Relaxed structures from a DFT study of an As vacancy near the interface of HfO2 on Ga-terminated GaAs(001)

They can include metastable forms and reference structures, such as a clean host or a free molecule. Learned potentials proposed many of the starting structures, and made any amorphous part.

A periodic cell (As79Ga96H4Hf76O174, charge +3), relaxed in HSE06:
429
Lattice="11.3358 11.3358 0 -11.3358 11.3358 0 0.2078 -0.655 27.7449" pbc="T T T"
Ga -5.82 8.309 0.217
Ga 5.525 8.314 0.209
Ga -7.966 10.858 0.187
Ga 3.378 10.869 0.19
Ga -3.028 11.694 0.229
Ga 8.301 11.687 0.222
Ga -0.288 3.047 0.346
Ga 2.527 5.547 0.429
Ga -5.42 14.018 0.419
Ga 5.911 14.012 0.42
Ga -0.274 14.394 0.358
Ga 2.516 16.875 0.44
Ga 0.409 8.162 0.564
Ga 0.4 19.487 0.561
Ga -2.649 5.581 0.76
Ga -2.649 16.918 0.76
As -4.143 9.771 1.533
As 7.193 9.773 1.528
As -1.402 1.375 1.743
As 4.215 6.888 1.742
As -9.652 9.811 1.749
As -6.98 12.613 1.656
As 4.346 12.622 1.656
As -1.399 12.714 1.744
As 4.212 18.222 1.741
As 1.671 9.835 1.752
As 1.346 4.067 1.867
As -4.189 4.158 1.929
As 1.346 15.405 1.889
As -4.173 15.474 1.934
As -1.204 7.041 2.011
As -1.204 18.371 2.008
Ga -11.225 11.215 3.029
Ga 5.804 11.175 3.048
Ga 8.594 8.527 3.145
Ga -5.526 11.169 3.066
Ga 0.129 11.264 3.068
Ga -8.425 14.003 3.091
Ga 2.919 14.004 3.138
Ga -5.65 5.603 3.214
Ga 2.93 8.366 3.215
Ga -2.747 8.53 3.164
Ga -5.607 16.958 3.186
Ga 2.913 19.666 3.236
Ga 0.122 5.54 3.347
Ga 8.56 14.044 3.257
Ga -2.731 14.057 3.285
Ga 0.111 16.884 3.383
As -4.178 7.043 4.565
As 7.182 7.039 4.568
As -6.968 9.802 4.559
As 4.368 9.817 4.565
As -1.292 9.895 4.574
As -9.798 12.585 4.553
As -4.168 12.59 4.593
As 1.499 12.63 4.576
As 7.148 12.595 4.598
As -6.995 15.417 4.577
As 4.302 15.466 4.589
As -1.286 21.214 4.575
As -1.382 4.181 4.697
As 1.503 6.994 4.719
As -1.347 15.467 4.71
As 1.547 18.307 4.721
Ga -0.203 2.397 5.748
Ga 3.28 5.845 5.802
Ga -5.589 8.411 6.022
Ga 5.806 8.461 5.992
Ga -8.424 11.141 6.011
Ga 2.931 11.225 5.984
Ga 8.59 11.224 6.009
Ga -2.711 11.261 6.038
Ga 0.114 14.042 6.043
Ga 5.735 14.05 5.986
Ga -5.508 14.066 6.012
Ga -2.769 16.938 6.027
Ga 0.073 19.746 6.022
Ga -2.865 5.59 6.055
Ga 0.086 8.496 6.051
Ga 2.951 16.872 6.085
As -1.408 7.061 7.382
As -4.165 9.836 7.408
As 7.191 9.834 7.447
As -6.959 12.609 7.353
As 4.338 12.643 7.406
As 1.518 15.454 7.449
As -1.342 18.337 7.432
As -1.346 1.29 7.527
As -4.227 4.15 7.47
As -6.974 6.99 7.47
As 4.429 7.042 7.518
As -9.832 9.785 7.476
As 1.507 9.862 7.476
As -1.307 12.657 7.477
As -4.139 15.484 7.468
Ga 8.584 8.402 8.848
Ga 5.755 11.259 8.839
Ga 2.964 14.066 8.84
Ga 0.082 16.886 8.812
Ga 0.096 -0.158 8.904
Ga -2.796 2.752 8.884
Ga -5.601 5.592 8.931
Ga 5.834 5.574 8.905
Ga -8.406 8.372 8.912
Ga -2.816 8.451 8.875
Ga 2.923 8.456 8.879
Ga -5.547 11.224 8.867
Ga 0.079 11.258 8.931
Ga -2.704 14.067 8.91
Ga -0.252 5.878 9.104
Ga -8.041 13.765 9.128
As 1.551 6.915 10.247
As 1.53 1.325 10.277
As -1.357 4.151 10.33
As 4.376 4.189 10.326
As -4.171 7.03 10.32
As 7.196 7.032 10.322
As -6.973 9.839 10.285
As -1.403 9.828 10.284
As 4.376 9.847 10.287
As 9.933 9.818 10.291
As -4.152 12.639 10.295
As 7.16 12.638 10.298
As 1.576 12.675 10.268
As -1.301 15.525 10.299
As 4.323 15.48 10.302
As 1.492 18.24 10.255
Ga -0.002 8.334 11.597
Ga 0.015 19.649 11.585
Ga 0.218 2.818 11.692
Ga -8.353 11.251 11.741
Ga 2.97 11.277 11.712
Ga -5.517 14.065 11.741
Ga 0.216 14.138 11.653
Ga 5.756 14.076 11.705
Ga -2.709 16.954 11.722
Ga 2.882 5.499 11.798
Ga -2.777 5.633 11.761
Ga -5.574 8.464 11.769
Ga 5.777 8.462 11.751
Ga -2.851 11.171 11.804
Ga 8.476 11.17 11.786
Ga 2.883 16.85 11.751
As -1.247 1.345 12.895
As -9.831 9.695 12.872
As 1.517 9.69 12.864
As -1.234 12.678 12.898
As -7.006 6.994 13.047
As 4.343 6.995 13.044
As -4.179 4.209 13.139
As -4.137 15.567 13.137
As -1.378 7.025 13.177
As -6.952 12.715 13.178
As 4.373 12.711 13.18
As -1.369 18.363 13.181
As 1.51 4.126 13.298
As 7.061 9.803 13.346
As 1.514 15.459 13.271
As -4.279 9.805 13.352
Ga -0.17 10.872 14.076
Ga 11.163 10.879 14.08
Ga -2.733 2.631 14.266
Ga -2.717 13.961 14.268
Ga 2.797 8.287 14.407
Ga 2.803 19.629 14.413
Ga 5.587 5.496 14.499
Ga 0.257 5.871 14.543
Ga 5.571 16.84 14.503
Ga 0.276 17.191 14.527
Ga 3.281 2.994 14.667
Ga -2.649 8.51 14.727
Ga 8.698 8.504 14.723
Ga -5.322 11.663 14.702
Ga 6.008 11.671 14.692
Ga 3.262 14.339 14.66
O 9.806 9.964 14.95
O -3.737 12.597 14.909
O 7.607 12.584 14.904
O -1.526 9.955 14.95
O 1.656 6.979 15.088
O 1.653 18.324 15.087
O 4.294 4.406 15.304
O 4.286 15.743 15.311
H -7.95 9.305 15.427
H 3.397 9.293 15.414
O -10.78 11.218 15.734
O 0.563 11.207 15.731
O -2.298 2.973 16.049
O -2.291 14.308 16.052
O -5.395 6.099 16.202
O 5.941 6.102 16.196
O -8.215 13.362 16.169
O 3.117 13.368 16.167
O -0.259 5.441 16.273
O -0.245 16.778 16.268
O -3.116 7.802 16.384
O 8.216 7.807 16.385
O -0.421 8.121 16.497
O -5.512 12.186 16.48
O 5.824 12.194 16.474
O -0.43 19.462 16.498
O -5.842 9.121 16.85
O 5.493 9.126 16.849
Hf -0.857 10.188 16.962
Hf 10.476 10.191 16.963
Hf -9.682 12.259 17.031
Hf 1.654 12.26 17.025
Hf -3.505 12.792 17.029
Hf 7.827 12.789 17.026
O 0.777 2.778 17.132
O 0.775 14.111 17.137
Hf 1.434 7.03 17.165
O 3.493 7.277 17.183
O -8.015 11.125 17.17
O -2.577 11.144 17.204
O 3.322 11.126 17.163
O 8.756 11.143 17.209
Hf 1.428 18.362 17.158
O 3.49 18.61 17.183
Hf -0.933 3.819 17.297
Hf 4.234 5.261 17.273
Hf -0.927 15.164 17.291
Hf 4.231 16.593 17.275
Hf -4.946 7.579 17.527
Hf 6.39 7.585 17.524
O 2.208 5.15 17.634
O 2.206 16.484 17.64
O 1.706 8.996 17.799
O 1.703 20.33 17.796
Hf -1.602 7.327 17.894
Hf -7.537 9.341 17.904
Hf 3.802 9.349 17.908
Hf -1.605 18.669 17.897
Hf -6.787 12.713 17.966
Hf 4.548 12.715 17.961
O 0.033 0.293 18.188
O 0.034 11.626 18.186
O -2.066 5.311 18.312
O -7.264 14.809 18.263
O 4.071 14.806 18.267
O -2.066 16.65 18.309
O -2.177 2.336 18.567
O -4.79 13.29 18.642
O 6.544 13.286 18.642
O -2.177 13.671 18.57
O -5.989 6.054 18.727
O 5.348 6.055 18.724
O -1.032 9.158 18.741
O -1.033 20.498 18.744
Hf 1.988 3.552 18.85
O 0.214 6.946 18.866
O -3.414 7.798 18.913
O 7.919 7.803 18.914
Hf 1.987 14.885 18.854
O 0.211 18.284 18.865
O -8.852 12.866 18.956
O 2.484 12.861 18.954
O -0.075 3.843 19.197
O -6.431 11.149 19.18
O 4.902 11.143 19.173
O -0.076 15.184 19.195
O -6.297 8.441 19.37
O 5.041 8.441 19.371
Hf 0.882 8.963 19.675
Hf 0.882 20.296 19.672
Hf -0.747 1.136 19.856
Hf -0.747 12.473 19.852
O 2.54 7.319 20.064
O -8.618 10.061 20.052
O 2.718 10.061 20.054
O 2.539 18.655 20.067
Hf -1.716 4.7 20.198
Hf -1.716 16.037 20.195
Hf -3.683 13.454 20.307
Hf 7.651 13.454 20.306
O -2.508 11.79 20.44
O 8.827 11.791 20.44
Hf -6.82 6.743 20.548
Hf 4.517 6.744 20.545
O 2.28 4.584 20.581
O 2.279 15.919 20.584
O 0.221 10.742 20.672
O 0.222 22.076 20.671
O -3.623 4.109 20.841
Hf -6.461 9.972 20.811
Hf 4.874 9.973 20.811
O -3.623 15.446 20.84
Hf -3.413 8.045 20.857
Hf 7.922 8.045 20.858
O 0.797 1.868 21.058
O -1.605 2.746 21.086
O -2.076 6.529 21.109
O 0.797 13.207 21.052
O -1.605 14.083 21.086
O -2.077 17.866 21.107
Hf -9.045 11.751 21.155
Hf 2.29 11.753 21.155
O 5.032 4.749 21.31
O -4.561 9.688 21.306
O 6.773 9.688 21.31
O 5.032 16.085 21.313
O -4.889 6.793 21.357
O 6.446 6.793 21.356
O -0.186 5.086 21.543
Hf 1.449 6.386 21.494
O 0.452 8.173 21.524
O -0.187 16.422 21.543
Hf 1.449 17.721 21.496
O 0.45 19.508 21.523
O -2.088 9.389 21.636
O 9.246 9.391 21.635
O -7.846 13.504 21.72
O 3.488 13.505 21.722
O -4.602 12.492 21.814
O 6.733 12.492 21.813
O -6.95 8.332 21.967
O 4.385 8.332 21.966
O -7.196 11.249 22.147
O 4.141 11.252 22.145
Hf 3.395 4.056 22.23
Hf 3.394 15.393 22.233
Hf -3.262 10.953 22.274
Hf 8.074 10.955 22.274
Hf -0.067 3.129 22.445
Hf -4.654 4.963 22.425
O 3.225 6.208 22.437
Hf -0.068 14.465 22.446
Hf -4.653 16.3 22.423
O 3.225 17.544 22.438
Hf -0.271 9.847 22.631
Hf -0.271 21.18 22.628
O -9.723 10.735 22.765
O 1.614 10.735 22.765
Hf -1.302 6.313 23.092
Hf -1.303 17.647 23.091
O 1.64 3.882 23.23
O -1.438 11.51 23.171
O 9.899 11.513 23.167
O 1.638 15.219 23.232
O -3.356 6.26 23.344
O -3.358 17.596 23.342
Hf -6.622 12.789 23.386
Hf 4.712 12.79 23.389
O -1.427 4.244 23.543
O 0.683 6.427 23.531
O -1.427 15.579 23.543
O 0.681 17.764 23.53
O -4.976 14.392 23.577
O 6.364 14.391 23.579
O -1.231 8.315 23.741
O -1.234 19.65 23.738
Hf -7.18 7.634 23.86
Hf 4.155 7.633 23.858
O 0.331 1.978 24.029
O 0.333 13.31 24.027
O -5.758 5.636 24.06
O 5.574 5.638 24.055
O -3.682 10.265 24.089
O 7.658 10.268 24.092
O 3.908 3.401 24.198
O 3.909 14.736 24.199
O -6.986 9.77 24.437
O 4.349 9.769 24.433
O -8.351 12.437 24.502
O 2.985 12.436 24.505
O -5.306 7.996 24.589
O 6.031 7.996 24.585
O 2.305 8.29 24.552
O 2.305 19.627 24.551
Hf -8.92 10.377 24.701
Hf 2.415 10.377 24.703
O 0.16 10.217 24.785
O -5.436 12.053 24.846
O 5.9 12.052 24.846
O 0.158 21.552 24.782
Hf -0.785 0.7 25.13
Hf 1.924 2.908 25.075
Hf -0.783 12.039 25.136
Hf 1.922 14.243 25.078
O 3.347 6.116 25.235
O 3.349 17.456 25.235
O -2.196 2.155 25.311
O -1.712 6.277 25.294
Hf -3.94 6.528 25.289
Hf -5.168 9.861 25.289
Hf 6.167 9.861 25.285
O -2.197 13.491 25.309
Hf -4.204 13.695 25.317
Hf 7.132 13.695 25.32
O -1.716 17.614 25.294
Hf -3.939 17.864 25.287
Hf 1.4 6.561 25.41
Hf 1.401 17.896 25.411
O -3.568 4.395 25.536
O -3.574 15.732 25.529
Hf -1.476 4.244 25.558
O 0.617 4.564 25.59
Hf -1.441 8.785 25.635
Hf -1.478 15.58 25.561
O 0.613 15.901 25.587
Hf -1.441 20.119 25.633
Hf 4.755 4.688 25.672
Hf 4.751 16.025 25.679
O -3.347 8.344 26.138
O 7.987 8.343 26.138
O 0.515 1.784 26.457
O -1.76 10.667 26.479
O 9.58 10.666 26.48
O 0.513 13.126 26.458
O 0.083 7.903 26.561
O -8.868 10.63 26.623
O 2.468 10.622 26.626
O -5.599 14.397 26.646
O 5.736 14.397 26.646
O 0.084 19.239 26.555
O 3.106 3.866 26.662
O -5.478 6.227 26.706
O 5.854 6.23 26.705
O 3.101 15.204 26.659
O -6.248 9.268 27.192
O 5.09 9.268 27.186
O -4.032 12.249 27.228
O 7.307 12.251 27.225
H -3.109 5.945 27.524
O 1.781 6.308 27.527
H -3.127 17.266 27.518
O 1.778 17.64 27.522
O -1.305 3.735 27.583
O -1.308 15.07 27.581

A periodic cell (As79Ga96H4Hf76O174, charge +2, net moment 1 μB), relaxed in HSE06:
429
Lattice="11.3358 11.3358 0 -11.3358 11.3358 0 0.2078 -0.655 27.7449" pbc="T T T"
Ga -5.819 8.31 0.221
Ga 5.518 8.309 0.222
Ga -7.965 10.86 0.196
Ga 3.372 10.855 0.206
Ga -3.029 11.697 0.231
Ga 8.301 11.688 0.228
Ga -0.278 3.052 0.357
Ga 2.52 5.541 0.441
Ga -5.418 14.022 0.43
Ga 5.913 14.012 0.428
Ga -0.276 14.393 0.362
Ga 2.515 16.876 0.445
Ga 0.412 8.161 0.569
Ga 0.401 19.489 0.568
Ga -2.646 5.578 0.766
Ga -2.658 16.913 0.768
As -4.142 9.772 1.531
As 7.191 9.771 1.532
As -1.4 1.375 1.745
As 4.211 6.88 1.75
As -6.981 12.615 1.656
As 4.346 12.618 1.659
As -1.396 12.711 1.744
As 4.213 18.222 1.743
As -9.655 9.817 1.756
As 1.681 9.812 1.776
As 1.346 4.066 1.887
As -4.181 4.152 1.938
As 1.345 15.405 1.892
As -1.203 7.04 2.01
As -4.187 15.481 1.952
As -1.209 18.37 2.008
Ga -11.224 11.229 3.05
Ga -5.525 11.172 3.066
Ga 5.801 11.169 3.059
Ga 0.132 11.256 3.07
Ga -8.403 14.009 3.119
Ga 2.92 14.001 3.143
Ga -5.644 5.602 3.217
Ga 5.697 5.615 3.224
Ga -2.743 8.53 3.163
Ga 8.589 8.524 3.156
Ga 2.915 19.67 3.239
Ga -2.759 2.707 3.275
Ga 2.927 8.328 3.256
Ga -2.733 14.056 3.284
Ga 0.127 5.561 3.371
Ga 0.107 16.886 3.387
As -4.173 7.043 4.565
As 7.174 7.036 4.574
As -6.967 9.804 4.56
As 4.366 9.808 4.571
As -1.287 9.89 4.575
As -9.8 12.601 4.563
As -4.164 12.588 4.593
As 1.5 12.626 4.579
As 7.15 12.593 4.601
As -7.03 15.441 4.608
As 4.305 15.466 4.59
As -1.288 21.214 4.578
As -1.368 4.177 4.703
As -1.351 15.468 4.713
As 1.545 18.309 4.722
As 1.538 6.949 4.764
Ga -0.086 2.51 5.849
Ga -2.846 5.591 6.05
Ga -5.583 8.414 6.021
Ga 5.77 8.423 6.004
Ga 0.097 8.464 6.027
Ga -8.418 11.158 6.006
Ga 2.927 11.212 5.991
Ga 8.597 11.229 6.014
Ga -2.709 11.256 6.035
Ga 0.113 14.04 6.041
Ga 5.74 14.05 5.99
Ga -5.532 14.066 5.986
Ga -2.781 16.933 6.035
Ga 0.075 19.752 6.028
Ga 2.999 5.542 6.099
Ga 2.952 16.874 6.084
As -1.391 7.05 7.384
As -4.161 9.836 7.411
As 7.18 9.823 7.437
As -6.962 12.619 7.352
As 4.339 12.64 7.405
As 1.518 15.455 7.448
As -1.345 18.338 7.431
As -1.331 1.304 7.512
As -4.215 4.151 7.467
As -6.972 6.992 7.467
As 4.381 6.995 7.489
As -9.831 9.799 7.474
As 1.506 9.84 7.474
As -1.308 12.656 7.476
As -4.163 15.485 7.466
Ga 8.581 8.409 8.845
Ga 5.761 11.256 8.836
Ga 2.967 14.065 8.837
Ga 0.081 16.889 8.809
Ga 0.095 -0.135 8.904
Ga -2.776 2.75 8.882
Ga -5.594 5.591 8.922
Ga 5.809 5.601 8.901
Ga -8.408 8.38 8.903
Ga -2.8 8.44 8.868
Ga 2.945 8.434 8.873
Ga -5.555 11.238 8.858
Ga 0.086 11.25 8.918
Ga -2.714 14.076 8.896
Ga -0.142 5.796 9.002
Ga -8.148 13.903 8.985
As 1.545 1.354 10.244
As 1.548 6.925 10.248
As -1.331 4.161 10.302
As 4.365 4.192 10.305
As -4.167 7.032 10.314
As 7.198 7.036 10.319
As -6.971 9.843 10.277
As -1.401 9.83 10.279
As 4.378 9.849 10.284
As 9.937 9.825 10.284
As -4.155 12.644 10.287
As 7.166 12.641 10.291
As 1.576 12.674 10.263
As -1.304 15.525 10.294
As 4.327 15.483 10.297
As 1.494 18.244 10.251
Ga 0 8.331 11.586
Ga 0.215 14.139 11.646
Ga 0.017 19.656 11.58
Ga 0.22 2.816 11.671
Ga -2.753 5.634 11.735
Ga 5.779 8.465 11.747
Ga -8.353 11.275 11.709
Ga 2.972 11.277 11.705
Ga -5.535 14.071 11.715
Ga 5.764 14.08 11.698
Ga 2.885 16.853 11.745
Ga -2.711 16.957 11.716
Ga 2.887 5.506 11.778
Ga -5.571 8.467 11.759
Ga -2.851 11.176 11.791
Ga 8.481 11.175 11.78
As -1.242 1.35 12.892
As -9.826 9.711 12.857
As 1.516 9.694 12.86
As -1.235 12.681 12.896
As -7.003 6.998 13.043
As 4.345 6.997 13.042
As -4.166 4.218 13.124
As -4.145 15.566 13.124
As -1.374 7.027 13.173
As -6.954 12.721 13.169
As 4.377 12.716 13.174
As -1.367 18.366 13.177
As 1.513 4.128 13.285
As -4.277 9.81 13.345
As 7.063 9.809 13.343
As 1.515 15.462 13.268
Ga -0.17 10.874 14.072
Ga 11.166 10.883 14.074
Ga -2.728 2.638 14.261
Ga -2.721 13.968 14.261
Ga 2.797 8.29 14.398
Ga 2.799 19.638 14.398
Ga 5.588 5.497 14.494
Ga 0.264 5.868 14.535
Ga 5.578 16.842 14.494
Ga 0.277 17.195 14.523
Ga 3.277 2.999 14.659
Ga -2.649 8.512 14.718
Ga 8.698 8.508 14.716
Ga -5.322 11.67 14.691
Ga 6.012 11.677 14.685
Ga 3.267 14.341 14.654
O 9.81 9.965 14.949
O -3.737 12.603 14.908
O 7.606 12.597 14.905
O -1.525 9.956 14.95
O 1.658 6.979 15.088
O 1.654 18.33 15.083
O 4.296 4.407 15.305
O 4.295 15.743 15.307
H -7.953 9.301 15.425
H 3.391 9.29 15.418
O -10.779 11.221 15.732
O 0.561 11.212 15.73
O -2.294 2.978 16.049
O -2.293 14.314 16.049
O -5.389 6.1 16.197
O 5.947 6.099 16.195
O -8.216 13.367 16.165
O 3.119 13.373 16.166
O -0.257 5.447 16.272
O -0.247 16.785 16.268
O -3.111 7.805 16.382
O 8.222 7.809 16.382
O -0.414 8.127 16.498
O -5.513 12.19 16.475
O 5.825 12.194 16.471
O -0.422 19.468 16.497
O -5.835 9.121 16.846
O 5.501 9.124 16.845
Hf -0.857 10.192 16.959
Hf 10.476 10.194 16.959
Hf -9.682 12.264 17.026
Hf 1.654 12.265 17.021
Hf -3.506 12.796 17.024
Hf 7.828 12.794 17.023
O 0.777 2.781 17.132
O 0.775 14.116 17.132
Hf 1.439 7.033 17.16
O 3.5 7.275 17.183
O -8.016 11.128 17.165
O -2.576 11.149 17.203
O 3.32 11.129 17.157
O 8.756 11.148 17.207
Hf 1.434 18.367 17.153
O 3.495 18.611 17.181
Hf -0.931 3.825 17.294
Hf 4.237 5.261 17.27
Hf -0.928 15.168 17.288
Hf 4.235 16.595 17.268
Hf -4.94 7.578 17.523
Hf 6.395 7.58 17.52
O 2.21 5.151 17.634
O 2.209 16.487 17.634
O 1.715 8.996 17.802
O 1.711 20.33 17.798
Hf -1.596 7.329 17.89
Hf -7.529 9.346 17.898
Hf 3.811 9.353 17.901
Hf -1.6 18.669 17.891
Hf -6.787 12.714 17.96
Hf 4.547 12.716 17.955
O 0.034 0.296 18.186
O 0.036 11.63 18.185
O -2.065 5.313 18.313
O -7.263 14.808 18.262
O 4.074 14.809 18.264
O -2.065 16.652 18.31
O -2.179 2.34 18.569
O -4.791 13.288 18.64
O 6.543 13.285 18.642
O -2.178 13.675 18.569
O -5.985 6.053 18.724
O 5.352 6.052 18.724
O -1.028 9.161 18.739
O -1.03 20.499 18.741
Hf 1.99 3.554 18.85
Hf 1.99 14.889 18.849
O 0.217 6.948 18.864
O -3.41 7.798 18.911
O 7.923 7.8 18.912
O 2.485 12.866 18.949
O 0.215 18.286 18.862
O -8.851 12.867 18.953
O -0.074 3.845 19.196
O -6.432 11.141 19.17
O 4.9 11.134 19.161
O -0.074 15.184 19.193
O -6.297 8.439 19.368
O 5.04 8.439 19.369
Hf 0.885 8.962 19.674
Hf 0.884 20.296 19.671
Hf -0.745 1.137 19.854
Hf -0.745 12.475 19.851
O 2.541 7.319 20.068
O -8.618 10.062 20.057
O 2.718 10.063 20.06
O 2.54 18.654 20.069
Hf -1.716 4.699 20.198
Hf -1.716 16.037 20.195
Hf -3.681 13.455 20.304
Hf 7.653 13.454 20.304
O -2.505 11.791 20.437
O 8.829 11.79 20.438
Hf -6.818 6.741 20.544
Hf 4.518 6.743 20.544
O 2.281 4.583 20.583
O 2.281 15.918 20.583
O 0.222 10.742 20.673
O 0.222 22.077 20.671
O -3.623 4.108 20.842
Hf -6.464 9.971 20.808
Hf 4.872 9.973 20.809
O -3.623 15.445 20.841
Hf -3.413 8.043 20.855
Hf 7.922 8.044 20.856
O 0.797 1.868 21.058
O -1.604 2.746 21.087
O -2.076 6.528 21.11
O 0.796 13.206 21.055
O -1.604 14.083 21.085
O -2.077 17.864 21.11
Hf -9.046 11.751 21.158
Hf 2.287 11.751 21.162
O 5.032 4.748 21.313
O -4.561 9.688 21.299
O 6.774 9.689 21.301
O 5.032 16.082 21.314
O -4.888 6.791 21.356
O 6.447 6.792 21.357
O -0.186 5.085 21.544
Hf 1.449 6.385 21.496
O 0.453 8.173 21.523
O -0.187 16.421 21.543
Hf 1.449 17.721 21.497
O 0.452 19.509 21.523
O -2.089 9.387 21.634
O 9.246 9.388 21.634
O -7.847 13.504 21.723
O 3.484 13.503 21.727
O -4.6 12.492 21.809
O 6.736 12.492 21.809
O -6.949 8.33 21.965
O 4.387 8.332 21.965
O -7.193 11.251 22.145
O 4.144 11.253 22.145
Hf 3.396 4.056 22.234
Hf 3.394 15.391 22.236
Hf -3.262 10.953 22.27
Hf 8.072 10.953 22.272
Hf -0.068 3.129 22.448
Hf -4.655 4.96 22.428
O 3.225 6.208 22.438
Hf -0.069 14.465 22.448
Hf -4.654 16.297 22.428
O 3.225 17.543 22.439
Hf -0.271 9.845 22.631
Hf -0.272 21.18 22.63
O -9.723 10.734 22.766
O 1.614 10.734 22.77
Hf -1.303 6.31 23.094
Hf -1.304 17.645 23.094
O 1.639 3.882 23.232
O -1.44 11.507 23.171
O 9.896 11.508 23.171
O 1.637 15.22 23.233
O -3.358 6.257 23.345
O -3.359 17.594 23.346
Hf -6.622 12.789 23.39
Hf 4.71 12.789 23.395
O -1.427 4.242 23.544
O 0.682 6.427 23.531
O -1.427 15.579 23.545
O 0.681 17.763 23.532
O -4.976 14.385 23.579
O 6.361 14.384 23.581
O -1.232 8.315 23.741
O -1.234 19.65 23.739
Hf -7.184 7.633 23.859
Hf 4.151 7.634 23.859
O 0.331 1.975 24.028
O 0.332 13.309 24.026
O -5.761 5.63 24.06
O 5.574 5.632 24.059
O -3.692 10.266 24.082
O 7.644 10.266 24.085
O 3.907 3.4 24.2
O 3.907 14.734 24.201
O -6.987 9.767 24.434
O 4.346 9.768 24.436
O -8.352 12.436 24.503
O 2.983 12.433 24.511
O -5.309 7.991 24.587
O 6.026 7.992 24.588
O 2.301 8.289 24.552
O 2.302 19.626 24.551
Hf -8.921 10.376 24.705
Hf 2.412 10.375 24.713
O 0.159 10.217 24.787
O 0.159 21.552 24.784
O -5.441 12.05 24.851
O 5.895 12.05 24.852
Hf -0.784 0.701 25.136
Hf 1.922 2.907 25.079
Hf -0.784 12.039 25.138
Hf 1.919 14.245 25.081
O 3.345 6.118 25.234
O 3.347 17.456 25.234
O -2.197 2.154 25.309
O -1.713 6.276 25.294
Hf -3.941 6.525 25.291
Hf -5.17 9.855 25.289
Hf 6.163 9.856 25.291
O -2.198 13.491 25.306
Hf -4.207 13.691 25.326
Hf 7.13 13.692 25.326
O -1.716 17.613 25.295
Hf -3.942 17.861 25.292
Hf 1.398 6.558 25.415
Hf 1.4 17.895 25.415
O -3.57 4.392 25.532
O -3.574 15.728 25.529
Hf -1.479 4.242 25.563
O 0.614 4.563 25.587
Hf -1.439 8.784 25.637
Hf -1.481 15.579 25.566
O 0.611 15.9 25.588
Hf -1.441 20.118 25.635
Hf 4.751 4.689 25.681
Hf 4.75 16.025 25.684
O -3.348 8.344 26.131
O 7.986 8.344 26.132
O 0.515 1.787 26.459
O -1.765 10.667 26.474
O 9.575 10.665 26.478
O 0.511 13.128 26.457
O 0.084 7.904 26.562
O -8.864 10.626 26.624
O 2.468 10.612 26.634
O -5.602 14.399 26.649
O 0.084 19.24 26.558
O 3.099 3.867 26.661
O -5.479 6.228 26.705
O 5.852 6.228 26.707
O 5.736 14.398 26.651
O 3.098 15.206 26.66
O -6.249 9.266 27.188
O 5.085 9.261 27.189
O -4.026 12.261 27.227
O 7.31 12.255 27.226
H -3.11 5.931 27.517
O 1.776 6.301 27.524
H -3.125 17.261 27.514
O 1.776 17.639 27.523
O -1.303 3.732 27.582
O -1.315 15.067 27.583
